DFT results

- (11-20) CaCu2S2 surface in P-3m1, no. 164, film thickness 11.5 Å: HSE06 nearest-neighbor distance averaged over all atoms 2.421 Å, film thickness t from the outermost nuclear positions 9.937 Å, minimum nearest-neighbour distance 2.258 Å